Relaxed structures from a DFT study of the reaction O-H* + Sn(OMe)4 → O-Sn(OMe)3* + MeOH (first ligand exchange) on hydroxylated rutile SnO2(110), with 4.7 terminal OH and 4.7 bridging OH per nm²

They can include metastable forms and reference structures, such as a clean host or a free molecule. Learned potentials proposed many of the starting structures, and made any amorphous part.

A slab (C3H32O111Sn49), relaxed in r2SCAN+rVV10 with the first 90 atoms held:
195
Lattice="11.7086 0 0 4.0184 10.9974 0 0 0 35" pbc="T T F"
H 0.828 0.143 6.003
H 3.453 1.976 6.006
H 6.062 3.806 6
H 8.692 5.643 6.003
H 11.317 7.475 6.007
H 13.927 9.304 6.001
O 2.922 1.295 6.444
O 5.537 3.125 6.444
O 8.164 4.962 6.444
O 10.786 6.794 6.445
O 13.402 8.622 6.445
O 4.319 10.459 6.444
H 6.565 1.755 6.693
H 9.187 3.588 6.692
H 11.807 5.422 6.694
H 2.718 7.256 6.695
H 5.341 9.089 6.694
H 7.963 10.921 6.693
O 7.095 1.01 7.107
O 9.716 2.843 7.107
O 12.337 4.676 7.109
O 3.249 6.51 7.108
O 5.871 8.343 7.108
O 8.492 10.176 7.108
O 9.669 0.12 8.24
O 12.29 1.953 8.241
O 3.202 3.786 8.242
O 5.824 5.619 8.24
O 8.445 7.452 8.241
O 11.066 9.284 8.242
Sn 2.659 1.777 8.392
Sn 5.279 3.61 8.392
Sn 7.901 5.443 8.391
Sn 10.522 7.275 8.392
Sn 13.143 9.109 8.392
Sn 4.056 10.942 8.392
Sn 8.5 1.793 8.464
Sn 11.122 3.626 8.466
Sn 2.034 5.459 8.466
Sn 4.655 7.292 8.465
Sn 7.277 9.125 8.466
Sn 9.898 10.958 8.466
O 4.719 1.633 8.638
O 7.339 3.466 8.635
O 9.961 5.299 8.638
O 12.582 7.132 8.639
O 3.494 8.965 8.635
O 6.116 10.798 8.637
O 7.262 0.776 9.745
O 9.883 2.609 9.745
O 12.504 4.442 9.746
O 3.417 6.274 9.745
O 6.038 8.107 9.745
O 8.659 9.94 9.746
O 11.658 0.071 10.449
O 2.571 1.904 10.45
O 5.192 3.738 10.449
O 7.813 5.571 10.449
O 10.434 7.403 10.45
O 13.055 9.236 10.45
Sn 1.314 0.911 11.747
O 5.114 1.058 11.712
Sn 3.936 2.744 11.747
O 7.735 2.891 11.712
Sn 6.556 4.577 11.747
O 10.356 4.724 11.713
Sn 9.178 6.41 11.747
O 12.977 6.557 11.713
Sn 11.799 8.243 11.747
O 3.89 8.39 11.713
Sn 14.42 10.076 11.748
O 6.511 10.223 11.714
Sn 7.173 0.905 11.802
Sn 9.794 2.737 11.802
Sn 12.415 4.57 11.802
Sn 3.328 6.403 11.802
Sn 5.949 8.236 11.802
Sn 8.57 10.069 11.802
O 9.226 0.759 11.857
O 11.847 2.592 11.857
O 2.76 4.425 11.857
O 5.381 6.258 11.858
O 8.002 8.091 11.858
O 10.623 9.924 11.857
O 2.657 1.782 13.054
O 5.278 3.615 13.054
O 7.899 5.448 13.054
O 10.52 7.281 13.055
O 13.141 9.114 13.055
O 4.054 10.947 13.054
O 7.123 0.975 13.847
O 9.746 2.809 13.848
O 12.365 4.636 13.847
O 3.282 6.473 13.845
O 5.904 8.305 13.85
O 8.517 10.138 13.85
O 9.642 0.165 15.048
O 3.174 3.828 15.045
O 5.8 5.664 15.049
O 11.036 9.327 15.044
Sn 11.694 0.018 15.101
Sn 2.608 1.849 15.097
O 12.263 1.998 15.052
Sn 5.229 3.684 15.096
Sn 7.853 5.518 15.1
Sn 13.708 5.509 15.143
Sn 10.474 7.351 15.108
O 8.42 7.497 15.057
Sn 13.091 9.182 15.1
Sn 5.843 0.01 15.154
O 4.666 1.697 15.187
Sn 8.467 1.846 15.155
O 7.289 3.532 15.188
Sn 11.088 3.681 15.158
O 9.912 5.366 15.188
O 12.531 7.194 15.186
Sn 4.625 7.347 15.153
O 3.443 9.029 15.186
Sn 7.239 9.175 15.163
O 6.061 10.862 15.188
O 7.209 0.849 16.448
O 3.361 6.35 16.438
O 9.83 2.697 16.452
O 12.448 4.538 16.458
O 5.976 8.189 16.467
O 8.599 10.016 16.455
O 5.143 3.807 17.146
O 13.005 9.291 17.146
O 11.611 0.13 17.158
O 2.521 1.965 17.152
O 7.782 5.638 17.157
O 10.41 7.465 17.174
O 5.066 1.114 18.262
O 7.685 2.947 18.26
O 10.319 4.793 18.295
O 3.819 8.429 18.3
O 6.451 10.276 18.29
Sn 1.278 0.961 18.435
Sn 3.909 2.781 18.423
Sn 6.534 4.614 18.422
Sn 9.15 6.464 18.447
O 12.966 6.626 18.355
Sn 14.373 10.123 18.433
Sn 7.131 0.963 18.505
Sn 9.745 2.817 18.511
Sn 12.376 4.641 18.52
Sn 3.301 6.451 18.481
Sn 5.888 8.298 18.541
Sn 11.78 8.301 18.468
Sn 8.513 10.139 18.513
O 9.208 0.821 18.63
O 2.742 4.454 18.627
O 5.366 6.283 18.626
O 10.577 9.961 18.644
O 11.824 2.637 18.661
O 7.97 8.129 18.683
O 13.113 9.186 19.75
O 2.685 1.749 19.789
O 5.318 3.556 19.774
O 7.928 5.404 19.794
O 10.553 7.244 19.815
O 4.08 10.918 19.795
H 3.212 1.007 20.212
H 5.848 2.811 20.188
H 8.459 4.657 20.209
H 11.082 6.507 20.234
H 4.631 10.185 20.195
O 6.869 1.439 20.456
O 9.468 3.282 20.461
O 12.176 5.129 20.477
O 3.289 6.626 20.536
O 5.545 8.693 20.477
O 8.267 10.635 20.464
H 13.56 8.897 20.712
H 6.313 0.769 20.881
H 8.924 2.603 20.885
H 2.486 6.227 20.912
H 7.741 9.963 20.919
H 11.702 4.439 20.961
H 6.022 5.182 21.821
Sn 4.354 7.973 21.893
O 14.175 8.761 21.876
H 4.328 4.702 22.017
H 14.385 10.78 22.39
C 5.179 5.167 22.521
H 12.749 10.078 22.52
C 13.813 9.897 22.681
O 4.88 6.461 23.016
H 6.936 9.22 23.056
O 4.849 9.363 23.21
H 5.455 4.551 23.381
H 14.001 9.686 23.731
C 6.132 9.293 23.802
H 6.291 10.211 24.374
H 6.223 8.437 24.478

A slab (C3H32O111Sn49), relaxed in r2SCAN+rVV10 with the first 90 atoms held:
195
Lattice="11.7086 0 0 4.0184 10.9974 0 0 0 35" pbc="T T F"
H 0.828 0.143 6.003
H 3.453 1.976 6.006
H 6.062 3.806 6
H 8.692 5.643 6.003
H 11.317 7.475 6.007
H 13.927 9.304 6.001
O 2.922 1.295 6.444
O 5.537 3.125 6.444
O 8.164 4.962 6.444
O 10.786 6.794 6.445
O 13.402 8.622 6.445
O 4.319 10.459 6.444
H 6.565 1.755 6.693
H 9.187 3.588 6.692
H 11.807 5.422 6.694
H 2.718 7.256 6.695
H 5.341 9.089 6.694
H 7.963 10.921 6.693
O 7.095 1.01 7.107
O 9.716 2.843 7.107
O 12.337 4.676 7.109
O 3.249 6.51 7.108
O 5.871 8.343 7.108
O 8.492 10.176 7.108
O 9.669 0.12 8.24
O 12.29 1.953 8.241
O 3.202 3.786 8.242
O 5.824 5.619 8.24
O 8.445 7.452 8.241
O 11.066 9.284 8.242
Sn 2.659 1.777 8.392
Sn 5.279 3.61 8.392
Sn 7.901 5.443 8.391
Sn 10.522 7.275 8.392
Sn 13.143 9.109 8.392
Sn 4.056 10.942 8.392
Sn 8.5 1.793 8.464
Sn 11.122 3.626 8.466
Sn 2.034 5.459 8.466
Sn 4.655 7.292 8.465
Sn 7.277 9.125 8.466
Sn 9.898 10.958 8.466
O 4.719 1.633 8.638
O 7.339 3.466 8.635
O 9.961 5.299 8.638
O 12.582 7.132 8.639
O 3.494 8.965 8.635
O 6.116 10.798 8.637
O 7.262 0.776 9.745
O 9.883 2.609 9.745
O 12.504 4.442 9.746
O 3.417 6.274 9.745
O 6.038 8.107 9.745
O 8.659 9.94 9.746
O 11.658 0.071 10.449
O 2.571 1.904 10.45
O 5.192 3.738 10.449
O 7.813 5.571 10.449
O 10.434 7.403 10.45
O 13.055 9.236 10.45
Sn 1.314 0.911 11.747
O 5.114 1.058 11.712
Sn 3.936 2.744 11.747
O 7.735 2.891 11.712
Sn 6.556 4.577 11.747
O 10.356 4.724 11.713
Sn 9.178 6.41 11.747
O 12.977 6.557 11.713
Sn 11.799 8.243 11.747
O 3.89 8.39 11.713
Sn 14.42 10.076 11.748
O 6.511 10.223 11.714
Sn 7.173 0.905 11.802
Sn 9.794 2.737 11.802
Sn 12.415 4.57 11.802
Sn 3.328 6.403 11.802
Sn 5.949 8.236 11.802
Sn 8.57 10.069 11.802
O 9.226 0.759 11.857
O 11.847 2.592 11.857
O 2.76 4.425 11.857
O 5.381 6.258 11.858
O 8.002 8.091 11.858
O 10.623 9.924 11.857
O 2.657 1.782 13.054
O 5.278 3.615 13.054
O 7.899 5.448 13.054
O 10.52 7.281 13.055
O 13.141 9.114 13.055
O 4.054 10.947 13.054
O 7.123 0.975 13.847
O 9.747 2.808 13.847
O 12.365 4.635 13.847
O 3.281 6.473 13.844
O 5.904 8.307 13.847
O 8.519 10.139 13.849
O 3.176 3.83 15.043
O 5.799 5.664 15.047
O 11.039 9.328 15.045
Sn 11.694 0.017 15.1
O 9.641 0.161 15.05
Sn 2.608 1.851 15.097
O 12.263 1.998 15.054
Sn 5.23 3.684 15.098
Sn 7.853 5.517 15.1
Sn 13.706 5.508 15.143
Sn 4.625 7.346 15.147
Sn 10.474 7.352 15.108
O 8.419 7.498 15.057
Sn 13.091 9.18 15.106
Sn 5.845 0.011 15.156
O 4.667 1.698 15.187
Sn 8.466 1.844 15.152
O 7.288 3.531 15.187
Sn 11.088 3.681 15.162
O 9.912 5.367 15.184
O 12.532 7.194 15.185
O 3.442 9.027 15.188
Sn 7.241 9.178 15.162
O 6.062 10.863 15.185
O 9.828 2.687 16.446
O 3.358 6.354 16.435
O 7.21 0.85 16.452
O 12.453 4.536 16.461
O 5.97 8.195 16.459
O 8.605 10.017 16.454
O 11.612 0.122 17.155
O 2.526 1.972 17.15
O 5.142 3.806 17.152
O 7.777 5.638 17.153
O 10.413 7.47 17.171
O 13.008 9.285 17.163
O 10.305 4.786 18.248
O 5.068 1.116 18.271
O 7.682 2.95 18.268
O 3.817 8.43 18.335
O 6.458 10.28 18.265
Sn 1.282 0.961 18.425
Sn 3.909 2.783 18.429
Sn 6.533 4.621 18.427
Sn 9.153 6.461 18.437
O 12.962 6.623 18.354
Sn 14.376 10.128 18.439
Sn 7.13 0.966 18.513
Sn 9.743 2.816 18.501
Sn 12.366 4.639 18.527
Sn 3.294 6.453 18.472
Sn 5.898 8.303 18.526
Sn 11.778 8.292 18.483
Sn 8.518 10.138 18.512
O 9.208 0.821 18.636
O 11.821 2.628 18.64
O 5.372 6.292 18.599
O 2.737 4.455 18.653
O 7.977 8.129 18.665
O 10.585 9.96 18.654
O 2.687 1.742 19.788
O 5.302 3.585 19.789
O 7.929 5.413 19.794
O 10.555 7.224 19.812
O 13.118 9.19 19.775
O 4.093 10.917 19.79
H 3.214 0.996 20.204
H 5.829 2.851 20.218
H 8.457 4.669 20.21
H 11.08 6.467 20.221
H 4.639 10.172 20.177
O 6.877 1.444 20.464
O 9.491 3.291 20.455
O 12.031 5.061 20.466
O 3.283 6.613 20.519
O 5.609 8.737 20.464
O 8.254 10.618 20.462
H 13.589 8.894 20.665
H 11.445 4.387 20.841
H 6.335 0.769 20.897
H 8.96 2.61 20.893
H 3.354 5.735 20.925
H 7.714 9.941 20.896
Sn 4.476 7.849 21.828
O 14.406 8.815 21.859
O 4.924 6.019 22.416
H 13.237 10.41 22.377
H 14.982 10.746 22.447
C 14.213 9.997 22.645
H 6.612 10.246 22.886
H 6.906 5.785 23.004
H 7.19 8.572 23.033
C 5.893 5.775 23.424
O 5.137 8.866 23.399
C 6.479 9.305 23.438
H 14.226 9.754 23.708
H 5.701 4.782 23.838
H 5.842 6.507 24.235
H 6.752 9.487 24.482

A slab (C3H32O111Sn49), relaxed in r2SCAN+rVV10 with the first 90 atoms held:
195
Lattice="11.7086 0 0 4.0184 10.9974 0 0 0 35" pbc="T T F"
H 0.828 0.143 6.003
H 3.453 1.976 6.006
H 6.062 3.806 6
H 8.692 5.643 6.003
H 11.317 7.475 6.007
H 13.927 9.304 6.001
O 2.922 1.295 6.444
O 5.537 3.125 6.444
O 8.164 4.962 6.444
O 10.786 6.794 6.445
O 13.402 8.622 6.445
O 4.319 10.459 6.444
H 6.565 1.755 6.693
H 9.187 3.588 6.692
H 11.807 5.422 6.694
H 2.718 7.256 6.695
H 5.341 9.089 6.694
H 7.963 10.921 6.693
O 7.095 1.01 7.107
O 9.716 2.843 7.107
O 12.337 4.676 7.109
O 3.249 6.51 7.108
O 5.871 8.343 7.108
O 8.492 10.176 7.108
O 9.669 0.12 8.24
O 12.29 1.953 8.241
O 3.202 3.786 8.242
O 5.824 5.619 8.24
O 8.445 7.452 8.241
O 11.066 9.284 8.242
Sn 2.659 1.777 8.392
Sn 5.279 3.61 8.392
Sn 7.901 5.443 8.391
Sn 10.522 7.275 8.392
Sn 13.143 9.109 8.392
Sn 4.056 10.942 8.392
Sn 8.5 1.793 8.464
Sn 11.122 3.626 8.466
Sn 2.034 5.459 8.466
Sn 4.655 7.292 8.465
Sn 7.277 9.125 8.466
Sn 9.898 10.958 8.466
O 4.719 1.633 8.638
O 7.339 3.466 8.635
O 9.961 5.299 8.638
O 12.582 7.132 8.639
O 3.494 8.965 8.635
O 6.116 10.798 8.637
O 7.262 0.776 9.745
O 9.883 2.609 9.745
O 12.504 4.442 9.746
O 3.417 6.274 9.745
O 6.038 8.107 9.745
O 8.659 9.94 9.746
O 11.658 0.071 10.449
O 2.571 1.904 10.45
O 5.192 3.738 10.449
O 7.813 5.571 10.449
O 10.434 7.403 10.45
O 13.055 9.236 10.45
Sn 1.314 0.911 11.747
O 5.114 1.058 11.712
Sn 3.936 2.744 11.747
O 7.735 2.891 11.712
Sn 6.556 4.577 11.747
O 10.356 4.724 11.713
Sn 9.178 6.41 11.747
O 12.977 6.557 11.713
Sn 11.799 8.243 11.747
O 3.89 8.39 11.713
Sn 14.42 10.076 11.748
O 6.511 10.223 11.714
Sn 7.173 0.905 11.802
Sn 9.794 2.737 11.802
Sn 12.415 4.57 11.802
Sn 3.328 6.403 11.802
Sn 5.949 8.236 11.802
Sn 8.57 10.069 11.802
O 9.226 0.759 11.857
O 11.847 2.592 11.857
O 2.76 4.425 11.857
O 5.381 6.258 11.858
O 8.002 8.091 11.858
O 10.623 9.924 11.857
O 2.657 1.782 13.054
O 5.278 3.615 13.054
O 7.899 5.448 13.054
O 10.52 7.281 13.055
O 13.141 9.114 13.055
O 4.054 10.947 13.054
O 7.121 0.974 13.85
O 9.744 2.807 13.849
O 12.367 4.64 13.849
O 3.276 6.469 13.846
O 5.902 8.307 13.843
O 8.526 10.14 13.848
O 9.64 0.163 15.046
O 5.795 5.66 15.044
O 8.42 7.497 15.048
Sn 11.693 0.018 15.101
Sn 2.607 1.851 15.1
O 12.263 1.997 15.05
Sn 5.229 3.681 15.099
O 3.175 3.832 15.051
Sn 7.85 5.517 15.098
Sn 4.619 7.341 15.139
Sn 10.474 7.351 15.1
Sn 7.247 9.18 15.149
Sn 13.094 9.184 15.108
O 11.042 9.33 15.056
Sn 5.844 0.012 15.163
O 4.665 1.697 15.187
Sn 8.464 1.843 15.157
O 7.287 3.53 15.187
Sn 11.087 3.679 15.157
O 9.91 5.365 15.188
Sn 13.708 5.513 15.158
O 12.533 7.199 15.187
O 3.444 9.027 15.186
O 6.064 10.862 15.185
O 5.982 8.18 16.429
O 7.203 0.853 16.459
O 9.83 2.682 16.451
O 12.45 4.53 16.454
O 3.36 6.37 16.456
O 8.599 10.021 16.461
O 7.767 5.636 17.149
O 11.605 0.129 17.152
O 2.525 1.967 17.156
O 5.144 3.797 17.153
O 10.404 7.469 17.156
O 13.028 9.298 17.174
O 5.053 1.109 18.288
O 7.687 2.948 18.267
O 10.305 4.78 18.264
O 12.941 6.626 18.296
O 3.873 8.46 18.345
O 6.438 10.264 18.275
Sn 1.272 0.96 18.43
Sn 3.901 2.793 18.437
Sn 6.53 4.615 18.427
Sn 9.156 6.449 18.424
Sn 11.77 8.296 18.447
Sn 7.114 0.974 18.521
Sn 9.751 2.796 18.509
Sn 12.366 4.649 18.514
Sn 3.289 6.472 18.518
Sn 5.919 8.287 18.467
Sn 8.507 10.13 18.532
Sn 14.399 10.132 18.468
O 9.181 0.795 18.648
O 11.829 2.653 18.631
O 5.363 6.288 18.622
O 7.985 8.116 18.614
O 2.737 4.469 18.662
O 10.589 9.961 18.68
O 0.01 0.026 19.757
O 2.687 1.746 19.791
O 5.308 3.583 19.792
O 7.937 5.402 19.785
O 10.547 7.24 19.794
O 13.175 9.076 19.816
H 3.228 1 20.186
H 5.836 2.84 20.214
H 8.467 4.658 20.2
H 11.074 6.497 20.215
H 13.704 8.341 20.235
O 6.868 1.48 20.467
O 9.492 3.27 20.46
O 12.095 5.114 20.464
O 3.094 6.957 20.477
O 5.89 8.477 20.507
O 8.146 10.518 20.459
H 4.484 10.746 20.681
H 6.356 0.815 20.949
H 8.93 2.603 20.882
H 11.55 4.436 20.889
H 5.117 8.025 20.884
H 2.615 6.268 20.955
H 6.954 6.445 21.849
Sn 7.033 9.742 21.895
O 5.199 10.649 21.877
H 11.752 1.315 22.249
C 0.921 0.818 22.67
H 1.768 1.505 22.659
C 6.74 6.889 22.823
H 5.651 6.938 22.955
O 7.359 8.152 22.994
O 3.833 0.011 23.173
H 7.139 6.232 23.601
H 0.705 0.533 23.701
C 7.77 10.813 24.572
H 8.143 9.83 24.875
H 6.744 10.918 24.95
H 4.363 0.584 25.053

A slab (C3H32O111Sn49), relaxed in r2SCAN+rVV10 with the first 90 atoms held:
195
Lattice="11.7086 0 0 4.0184 10.9974 0 0 0 35" pbc="T T F"
H 0.828 0.143 6.003
H 3.453 1.976 6.006
H 6.062 3.806 6
H 8.692 5.643 6.003
H 11.317 7.475 6.007
H 13.927 9.304 6.001
O 2.922 1.295 6.444
O 5.537 3.125 6.444
O 8.164 4.962 6.444
O 10.786 6.794 6.445
O 13.402 8.622 6.445
O 4.319 10.459 6.444
H 6.565 1.755 6.693
H 9.187 3.588 6.692
H 11.807 5.422 6.694
H 2.718 7.256 6.695
H 5.341 9.089 6.694
H 7.963 10.921 6.693
O 7.095 1.01 7.107
O 9.716 2.843 7.107
O 12.337 4.676 7.109
O 3.249 6.51 7.108
O 5.871 8.343 7.108
O 8.492 10.176 7.108
O 9.669 0.12 8.24
O 12.29 1.953 8.241
O 3.202 3.786 8.242
O 5.824 5.618 8.24
O 8.445 7.452 8.241
O 11.066 9.284 8.242
Sn 2.659 1.777 8.392
Sn 5.279 3.61 8.392
Sn 7.901 5.443 8.391
Sn 10.522 7.275 8.392
Sn 13.143 9.109 8.392
Sn 4.056 10.942 8.392
Sn 8.5 1.793 8.464
Sn 11.122 3.626 8.466
Sn 2.034 5.459 8.466
Sn 4.655 7.292 8.465
Sn 7.277 9.125 8.466
Sn 9.898 10.958 8.466
O 4.719 1.633 8.638
O 7.339 3.466 8.635
O 9.961 5.299 8.638
O 12.582 7.132 8.638
O 3.494 8.965 8.635
O 6.116 10.798 8.637
O 7.262 0.776 9.745
O 9.883 2.609 9.745
O 12.504 4.442 9.746
O 3.417 6.274 9.746
O 6.038 8.107 9.745
O 8.659 9.94 9.746
O 11.658 0.071 10.449
O 2.571 1.904 10.45
O 5.192 3.738 10.449
O 7.813 5.57 10.449
O 10.434 7.403 10.45
O 13.056 9.236 10.45
Sn 1.314 0.911 11.747
O 5.114 1.058 11.712
Sn 3.936 2.744 11.747
O 7.735 2.891 11.712
Sn 6.556 4.577 11.747
O 10.356 4.724 11.713
Sn 9.178 6.41 11.747
O 12.977 6.557 11.713
Sn 11.799 8.243 11.747
O 3.89 8.39 11.713
Sn 14.42 10.076 11.748
O 6.511 10.223 11.714
Sn 7.173 0.904 11.802
Sn 9.794 2.737 11.802
Sn 12.415 4.57 11.802
Sn 3.328 6.403 11.802
Sn 5.949 8.236 11.802
Sn 8.57 10.069 11.802
O 9.226 0.759 11.857
O 11.847 2.592 11.857
O 2.76 4.425 11.858
O 5.381 6.258 11.858
O 8.002 8.091 11.858
O 10.623 9.924 11.857
O 2.657 1.782 13.054
O 5.278 3.615 13.054
O 7.899 5.448 13.054
O 10.52 7.28 13.054
O 13.141 9.114 13.054
O 4.054 10.947 13.054
O 7.124 0.971 13.844
O 9.75 2.806 13.846
O 12.371 4.631 13.848
O 3.29 6.459 13.845
O 5.915 8.293 13.849
O 8.527 10.124 13.848
Sn 11.698 0.011 15.1
O 9.642 0.157 15.052
Sn 2.605 1.843 15.106
Sn 8.469 1.84 15.149
O 12.263 1.997 15.058
Sn 5.231 3.673 15.095
O 3.174 3.827 15.066
Sn 7.859 5.511 15.094
Sn 13.708 5.508 15.142
O 5.799 5.657 15.065
Sn 4.63 7.34 15.144
Sn 10.48 7.349 15.104
O 8.422 7.496 15.074
Sn 13.102 9.177 15.111
O 11.048 9.326 15.067
Sn 5.844 0.007 15.151
O 4.663 1.691 15.177
O 7.289 3.526 15.179
Sn 11.093 3.68 15.163
O 9.918 5.365 15.17
O 12.538 7.194 15.176
O 3.448 9.018 15.168
Sn 7.24 9.175 15.166
O 6.066 10.857 15.164
O 7.201 0.855 16.442
O 9.827 2.692 16.441
O 3.337 6.391 16.446
O 12.448 4.563 16.466
O 5.942 8.217 16.469
O 8.595 10.029 16.451
O 11.639 0.067 17.141
O 5.144 3.764 17.146
O 7.805 5.615 17.139
O 2.517 1.921 17.167
O 10.459 7.434 17.166
O 13.075 9.25 17.181
O 5.069 1.105 18.281
O 7.688 2.941 18.268
O 10.312 4.778 18.26
O 6.46 10.248 18.324
Sn 3.899 2.753 18.421
Sn 6.546 4.597 18.392
Sn 9.169 6.448 18.426
Sn 1.258 0.923 18.475
Sn 7.129 0.959 18.503
Sn 9.758 2.8 18.496
Sn 12.371 4.634 18.535
O 5.387 6.255 18.484
Sn 3.328 6.408 18.482
O 13.003 6.624 18.467
Sn 5.934 8.27 18.542
Sn 11.793 8.295 18.468
Sn 8.523 10.126 18.512
Sn 14.401 10.152 18.486
O 9.185 0.822 18.587
O 11.831 2.641 18.606
O 2.741 4.43 18.637
O 8.017 8.114 18.592
O 3.827 8.401 18.591
O 10.588 9.953 18.616
O 11.706 0.011 19.766
O 2.697 1.73 19.81
O 5.292 3.6 19.792
O 7.924 5.403 19.779
O 10.564 7.227 19.809
O 13.049 9.26 19.791
H 3.222 0.984 20.221
H 5.82 2.862 20.213
H 8.45 4.662 20.196
H 11.078 6.467 20.218
O 6.872 1.443 20.456
O 9.495 3.262 20.455
O 12.016 5.016 20.485
O 5.944 8.317 20.531
O 8.282 10.572 20.472
O 3.558 6.385 20.577
H 13.422 8.903 20.679
H 11.401 4.346 20.821
H 6.33 0.766 20.886
H 8.941 2.585 20.871
H 3.926 5.533 20.851
H 7.727 9.89 20.881
H 4.365 10.614 21.007
Sn 4.345 8.084 21.601
H 13.143 6.625 21.944
O 14.112 8.49 21.93
O 4.556 10.184 21.985
H 10.463 0.099 22.575
C 13.307 7.494 22.584
H 6.711 6.47 22.656
H 12.348 7.962 22.815
C 15.479 10.886 22.962
H 11.974 0.819 23.206
O 4.853 7.234 23.281
C 6.238 6.974 23.506
H 13.781 7.177 23.515
H 6.792 7.898 23.705
H 15.396 10.267 23.854
H 6.312 6.328 24.383

A slab (C3H32O111Sn49), relaxed in r2SCAN+rVV10 with the first 90 atoms held:
195
Lattice="11.7086 0 0 4.0184 10.9974 0 0 0 35" pbc="T T F"
H 0.828 0.143 6.003
H 3.453 1.976 6.006
H 6.062 3.806 6
H 8.692 5.643 6.003
H 11.317 7.475 6.007
H 13.927 9.304 6.001
O 2.922 1.295 6.444
O 5.537 3.125 6.444
O 8.164 4.962 6.444
O 10.786 6.794 6.445
O 13.402 8.622 6.445
O 4.319 10.459 6.444
H 6.565 1.755 6.693
H 9.187 3.588 6.692
H 11.807 5.422 6.694
H 2.718 7.256 6.695
H 5.341 9.089 6.694
H 7.963 10.921 6.693
O 7.095 1.01 7.107
O 9.716 2.843 7.107
O 12.337 4.676 7.109
O 3.249 6.51 7.108
O 5.871 8.343 7.108
O 8.492 10.176 7.108
O 9.669 0.12 8.24
O 12.29 1.953 8.241
O 3.202 3.786 8.242
O 5.824 5.618 8.24
O 8.445 7.452 8.241
O 11.066 9.284 8.242
Sn 2.659 1.777 8.392
Sn 5.279 3.61 8.392
Sn 7.901 5.443 8.391
Sn 10.522 7.275 8.392
Sn 13.143 9.109 8.392
Sn 4.056 10.942 8.392
Sn 8.5 1.793 8.464
Sn 11.122 3.626 8.466
Sn 2.034 5.459 8.466
Sn 4.655 7.292 8.465
Sn 7.277 9.125 8.466
Sn 9.898 10.958 8.466
O 4.719 1.633 8.638
O 7.339 3.466 8.635
O 9.961 5.299 8.638
O 12.582 7.132 8.638
O 3.494 8.965 8.635
O 6.116 10.798 8.637
O 7.262 0.776 9.745
O 9.883 2.609 9.745
O 12.504 4.442 9.746
O 3.417 6.274 9.746
O 6.038 8.107 9.745
O 8.659 9.94 9.746
O 11.658 0.071 10.449
O 2.571 1.904 10.45
O 5.192 3.738 10.449
O 7.813 5.57 10.449
O 10.434 7.403 10.45
O 13.056 9.236 10.45
Sn 1.314 0.911 11.747
O 5.114 1.058 11.712
Sn 3.936 2.744 11.747
O 7.735 2.891 11.712
Sn 6.556 4.577 11.747
O 10.356 4.724 11.713
Sn 9.178 6.41 11.747
O 12.977 6.557 11.713
Sn 11.799 8.243 11.747
O 3.89 8.39 11.713
Sn 14.42 10.076 11.748
O 6.511 10.223 11.714
Sn 7.173 0.904 11.802
Sn 9.794 2.737 11.802
Sn 12.415 4.57 11.802
Sn 3.328 6.403 11.802
Sn 5.949 8.236 11.802
Sn 8.57 10.069 11.802
O 9.226 0.759 11.857
O 11.847 2.592 11.857
O 2.76 4.425 11.858
O 5.381 6.258 11.858
O 8.002 8.091 11.858
O 10.623 9.924 11.857
O 2.657 1.782 13.054
O 5.278 3.615 13.054
O 7.899 5.448 13.054
O 10.52 7.28 13.054
O 13.141 9.114 13.054
O 4.054 10.947 13.054
O 9.745 2.8 13.842
O 12.375 4.638 13.845
O 3.285 6.466 13.85
O 5.916 8.284 13.847
O 7.135 0.946 13.852
O 8.544 10.116 13.853
O 12.265 1.996 15.046
Sn 0.004 0.011 15.092
O 9.648 0.16 15.08
O 4.683 1.691 15.144
Sn 2.621 1.845 15.089
Sn 8.46 1.836 15.143
Sn 5.228 3.671 15.12
Sn 11.096 3.671 15.144
O 3.182 3.84 15.058
Sn 7.852 5.503 15.103
O 5.795 5.651 15.089
Sn 4.624 7.339 15.148
Sn 10.477 7.34 15.104
O 8.421 7.483 15.084
Sn 13.101 9.175 15.093
O 11.045 9.323 15.089
O 6.076 10.85 15.139
Sn 5.847 0.007 15.179
O 7.284 3.523 15.184
O 9.909 5.355 15.19
Sn 13.715 5.516 15.161
O 12.533 7.195 15.168
O 3.449 9.023 15.165
Sn 7.25 9.174 15.157
O 9.787 2.723 16.431
O 12.417 4.58 16.444
O 5.971 8.189 16.446
O 7.186 0.901 16.478
O 3.344 6.406 16.476
O 8.593 10.027 16.472
O 11.693 0.07 17.13
O 2.604 1.916 17.097
O 13.069 9.23 17.149
O 5.167 3.72 17.201
O 7.788 5.564 17.176
O 10.425 7.406 17.171
O 6.47 10.239 18.324
Sn 1.349 0.974 18.432
O 5.078 1.079 18.382
O 11.84 2.631 18.351
Sn 9.154 6.428 18.428
O 12.91 6.589 18.365
Sn 11.789 8.279 18.443
O 3.904 8.46 18.424
Sn 14.426 10.12 18.384
Sn 3.867 2.736 18.522
Sn 9.802 2.734 18.472
O 7.759 2.959 18.473
Sn 6.513 4.589 18.451
Sn 12.406 4.589 18.504
O 10.296 4.748 18.474
Sn 3.287 6.474 18.546
Sn 5.93 8.278 18.496
Sn 8.532 10.107 18.549
O 9.182 0.758 18.593
Sn 7.122 0.948 18.555
O 2.773 4.491 18.612
O 7.973 8.076 18.579
O 10.619 9.922 18.581
O 5.37 6.292 18.658
O 11.631 0.134 19.7
O 2.575 1.845 19.743
O 5.324 3.568 19.847
O 7.851 5.502 19.829
O 10.518 7.269 19.818
O 13.202 9.103 19.786
H 13.73 8.375 20.227
H 5.828 2.847 20.298
H 10.989 6.594 20.338
H 8.275 4.876 20.431
O 6.807 1.214 20.516
O 10.131 2.622 20.545
O 12.146 4.671 20.514
O 3.002 6.929 20.493
O 8.28 10.005 20.532
O 5.954 8.672 20.619
H 10.791 3.335 20.722
H 6.773 9.226 20.784
H 2.452 6.251 20.905
H 7.598 0.984 21.037
H 12.737 4.063 20.979
H 5.18 9.144 21.049
H 8.721 10.737 20.979
Sn 10.958 0.801 21.469
O 4.04 10.009 22.037
H 2.36 1.308 22.114
O 9.127 0.526 22.175
O 12.144 2.081 22.37
C 1.677 1.619 22.91
H 8.784 2.465 22.902
C 8.723 1.418 23.215
H 3.956 8.308 23.167
C 3.624 9.348 23.223
H 14.243 9.358 23.326
H 2.123 2.459 23.447
H 7.683 1.188 23.456
H 1.538 0.794 23.614
H 9.325 1.286 24.12
H 4.066 9.806 24.117
